We ran rVV10 on C$_5$H$_5$NO$_3$ (space group P-1, triclinic) (remark: doubtful) and found that its direction-averaged hole mass m$_h$ (harmonic mean) is 4.888 m₀. We ran GGA-PBEsol on MgBe3Po4 (space group P-43m) and found that its direction-averaged hole mass m$_h$ (harmonic mean) is 0.193 m₀.